First-principles data

compound, space group, case, method, remark, result
CaMnBi2(100) surface, P4/nmm, film thickness 4.5 Å, r2SCAN, not the ground state; doubtful, spin polarisation in the vicinity of the Fermi level -28.71 %
niningerite (MgS), -, "(001) facet, film thickness 15.7 Å", r2SCAN+rVV10, -, calculated band gap Eg 3.40 eV